According to transition-state theory on rev-vdW-DF2//r2SCAN+rVV10, bis(1-dimethylamino-2-propoxo)copper adsorbed on methylated a-SiO2 slab modeling SiOCH, bearing 2.8 Si-CH3 groups and 1.4 OH groups per nm² (1.45 nm² surface unit cell, gas-phase pressure of 10 Pa) (remark: not checked against measurements; one patch of a glass that a learned potential made; the slab may have a lower form) has a log₁₀ of the equilibrium fractional surface coverage of the undissociated molecule at 250 °C, reactions excluded of -3.3. At the transition-state theory on rev-vdW-DF2//r2SCAN+rVV10 level, H2O adsorbed on a full inhibitor layer of octylphosphonic acid (bound by OctPO3H2 + OH* → PC8H17O3* + H* + H2O; 5.0 per nm²) on amorphous HfO2 with 6.7 OH per nm² (1.19 nm² cell, gas at 10 Pa) (remark: r2SCAN+rVV10 missed its lab check on layers' densities and losses; one patch of a glass that a learned potential made) shows a log₁₀ of the equilibrium fractional surface coverage of the undissociated molecule at 250 °C, reactions excluded of -10.9. At the transition-state theory on rev-vdW-DF2//r2SCAN+rVV10 level, TaCl5 adsorbed on a full inhibitor layer of butanethiol (bound by BuSH → C4H9S* + ½ H2; 6.1 per nm²), less one molecule per cell, on clean W(110) (1.48 nm² surface unit cell, gas-phase pressure of 10 Pa) (remark: not checked against measurements; it binds more strongly between the inhibitors; rates may be too high at low temperature; the adsorbed precursor is ionized, so this holds only at about one per cell; the reference layer relaxed to a lower form; with estimated vibrations) shows a log₁₀ of the equilibrium fractional surface coverage of the undissociated molecule at 400 °C, reactions excluded of -7.3. According to transition-state theory on rev-vdW-DF2//r2SCAN+rVV10, tricarbonyl(trimethylenemethane)ruthenium adsorbed on a full inhibitor layer of 2,2,6,6-tetramethyl-3,5-heptanedione (enol) (bound by Hthd → C11H19O2* + ½ H2; 1.7 per nm²), less one molecule per cell, on TiN (100), bare (1.78 nm² surface unit cell, gas-phase pressure of 10 Pa) (remark: not checked against measurements; its electronic state is in doubt; with estimated vibrations) has a log₁₀ of the equilibrium fractional surface coverage of the undissociated molecule at 250 °C, reactions excluded of -6.0. At the transition-state theory on optB88-vdW//r2SCAN+rVV10 level, HfCl4 adsorbed on a full inhibitor layer of benzoic acid (bound by PhCOOH → C7H5O2* + ½ H2; 5.4 per nm²) on clean Cu(111) (1.48 nm² surface unit cell, gas-phase pressure of 10 Pa) (remark: not checked against measurements; with estimated vibrations) shows a log₁₀ of the equilibrium fractional surface coverage of the undissociated molecule at 250 °C, reactions excluded of -8.6.